Calculations on a free-standing (110)-cut membrane of rutile-structured TiO2 (P42/mnm) comprising 6 cationic layers (dopants in the second cation layer: 2 Y for Ti and 1 O vacancy in a bare 2×1 cell of 38 Å²) with one-shot HSE06 on r2SCAN+rVV10 orbitals and geometries (remark: the same calculation in r2SCAN+rVV10 missed its lab check) yield a segregation energy from the film's middle (negative if favorable) of -0.277 eV per Y.
Calculations on a freestanding ZrO2 membrane with (101) faces and 6 cation layers, derived from the tetragonal P42/nmc polymorph (indexed on a 3.6 × 3.6 × 5.2 Å cell, with 2 H2O taken up on each face, doped with 2 Y for Zr and 1 O vacancy per 45 Å² cell, dopants in the outermost cation layer) with r2SCAN+rVV10 (remark: this method missed its lab check) yield a segregation energy from the film's middle (negative if favorable) of -0.660 eV per Y.